DFT results

CaICl in C2/m, no. 12 by DFT-LDA (remark: doubtful: it includes the strain energy of another functional's geometry) → energy of mixing from CaI2 and CaCl2 in the R-3m structure 8.013 meV/atom